First-principles data

In3GaP2Sb2 (11-20) (#160), slab thickness = 10.8 Å; PBEsol; calculated band gap 0.72 eV
IrRh2Ni2Al5 (#123); PBEsol; calculated band gap 0.00 eV